Q: What does DD-r²SCANH with spin-orbit coupling give for indium molybdenum technetium selenide (InMo₃Tc₃Se₈) (space group R3)?
A: The calculated band gap is 1.08 eV.

Task: estimate the HSE06 hybrid DFT result for GeSi2N4 (space group P21/m).
Answer: calculated band gap 5.25 eV

Q: What does G0W0 with spin-orbit coupling give for lutetium tin oxide (Lu₂Sn₂O₇) (space group P4₁2₁2)?
A: The calculated band gap is 4.74 eV.

Q: What does r2SCAN meta-GGA give for Cs₂RbBaBiZrTe₃ (space group P2₁/c)?
A: The calculated band gap is 1.72 eV.

Q: What does r²SCANh give for Al₂CTe (space group Pna2₁)?
A: The calculated band gap is 2.40 eV.

Task: estimate the an optimally tuned hybrid with spin-orbit coupling result for Ba4Al6O13 (space group C2).
Answer: calculated band gap 6.02 eV

Task: estimate the HSE06 hybrid DFT result for sodium magnesium niobium oxide (Na₂MgNb₄O₈) (space group R3̄m).
Answer: calculated band gap 2.15 eV

Q: What does r²SCAN+U give for tantalum vanadium oxide (TaV₃O₁₀) (space group Pc)?
A: The calculated band gap is 1.99 eV.